InS, sheet, -1.6% uniaxial strain in its plane, at right angles to a shortest lattice vector by PBEsol+D3(BJ) -> E_vac − E_VBM 6.28 eV